hybrid DFT (HSE06) run on TaPtSi (#186) finished: formation energy = -0.65 eV per atom
DFT (r2SCAN) run on PbGe2Br6 (#12) finished: formation energy = -0.81 eV per atom
PET-OMat-S+D3(BJ) (machine-learned potential) run on Sb3AsS2Se4 (#8) finished: formation energy = -0.26 eV per atom
MS-PBEl run on Pb3SiGe4 (#38) finished: formation energy = 0.28 eV per atom